## Al–ligand bond scission in adsorbed Al(N(CH3)2)3Cl yielding surface-bound Al(N(CH3)2)2Cl and N(CH3)2 fragments on Al/Ni-terminated NiAl(110)
rev-vdW-DF2 results
TS Al···N distance (bond cleavage): 2.78 angstrom
ν_imag of the transition state (magnitude, slab frozen): 89 cm-1
total net Bader charge of the adsorbed species in the TS geometry: -1.14 e
ZPVE correction to the forward barrier height: -0.04 eV